DFT results

transition-state theory on r2SCAN+rVV10 predicts that one adsorbed Cu atom at an A-type step (square microfacet) of Cu(111) with an alternating Cu–Bi step edge (remark: this method missed its lab check on barriers; the adatom is metastable, as it's lower once it enters or rearranges the surface; the added element's arrangement is assumed; only a scale, as the barrier is under 3 kT) has a per-path rate constant for adatom hopping on the terrace at 100 °C of 1.6e+11 s⁻¹, a per-path rate constant for adatom hopping on the terrace at 250 °C of 3.3e+11 s⁻¹ and a per-path rate constant for adatom hopping on the terrace at 400 °C of 4.9e+11 s⁻¹.
optB88-vdW//r2SCAN+rVV10 gives (benzene)(1,3-cyclohexadiene)ruthenium adsorbed on amorphous Ta2O5 with 4.7 OH per nm² (1.27 nm² cell) (remark: not checked against measurements; one patch of a glass that a learned potential made; the slab has a lower form) a molecular adsorption energy (negative if bound) of -1.39 eV.
PBE0-D3(BJ)//ωB97X-D3(BJ) predicts that the gas-phase dissociative electron attachment e⁻ + Pt(MeCp)Me3 → Pt(MeCp)Me2 + CH3⁻ (remark: not checked against measurements) has a 0 K thermochemical threshold energy of 2.24 eV.
ωB97M-V/SMD//B3LYP-D4 gives the second intermediate in the aqueous cleavage of the Si-O bond of Si(OH)3-OAs(OH)2 (a cluster model of arsenic-doped oxide) by water (helped by H3PO4) (3 further explicit waters, etchant at 1 mol/L, associative path; at this point: adduct) a Wiberg bond order between the central Si and the leaving O of 0.41, a net atomic charge of the silicon centre from intrinsic atomic orbitals of 1.88 e and an IAO atomic charge on the departing O atom of -0.78 e.
transition-state theory on r2SCAN+rVV10 gives the reaction Hf(NMe2)4 → C8H23HfN4* + H* (by C-H scission; Hf(NMe2)4 = tetrakis(dimethylamido)hafnium) at a full inhibitor layer of 3-hexyne (bound by hexyne → C6H9* + ½ H2; 3.4 per nm²) on bare W(110) (1.48 nm² cell, gas at 10 Pa) (remark: not checked against measurements; a product has no bond to the surface, and might desorb; an unconfirmed saddle; assumes that the H is carried off; with estimated vibrations) a common logarithm of the net per-site reaction rate in s⁻¹ at 150 °C, competition from other reactions ignored of -17.9, a common logarithm of the net per-site reaction rate in s⁻¹ at 250 °C, competition from other reactions ignored of -15.8 and a common logarithm of the net per-site reaction rate in s⁻¹ at 350 °C, competition from other reactions ignored of -14.3.
r2SCAN+rVV10 + harmonic transition-state theory on rescaled rev-vdW-DF2 geometries and vibrations gives inward migration of atomic hydrogen at the (100) surface of iridium (1.7 H atoms/nm², from its most stable site up to 2.15 Å deep to that 2.15 to 4.3 Å deep, no tunneling) (remark: the real surface reconstructs, unlike this one) a decimal logarithm of the rate constant k in reciprocal seconds at 200 °C of 9.0, a decimal logarithm of the rate constant k in reciprocal seconds at 300 °C of 9.7 and a decimal logarithm of the rate constant k in reciprocal seconds at 400 °C of 10.1.
LAK + Landauer transport gives the bcc W(110) / C40 TaSi2(0001) junction (listed from the bottom up, matched at 11:4 surface cells, strained by up to 1.9%, each crystal's close-packed rows turned from the last one's by 11°) (remark: the same calculation in r2SCAN missed its lab check on sharp joins of pure metals; an idealized interface) a resistance-area product of 3.27 fΩ m², a mean electron reflectance for upward incidence from the lower W of 73.7 %, an average reflection probability of electrons arriving from the overlying TaSi<sub>2</sub> of 45.9 % and a Landauer conductance divided by cross-sectional area of 0.1829 ×10¹⁵ S/m².
rev-vdW-DF2 predicts that an ordered monolayer of the thiol C11H24S (R-SH → RS* + H*, R = undecyl, H* on a surface anion) on clean TiO<sub>2</sub> anatase (101) (5.17 molecules per nm², 2 per cell) (remark: this kind of calculation missed its lab check; such tilts were far too large; protons moved, so the layer isn't quite the equation's product) has an average inclination of the tails to the substrate normal of 31 deg.